First-principles data

Ga16Ni3Y4 (space group #123) by r²SCAN → nearest neighbours (Ni–Ga) 2.41 Å, nearest neighbours (Ga–Ga) 2.57 Å, nearest neighbours (Y–Ga) 2.98 Å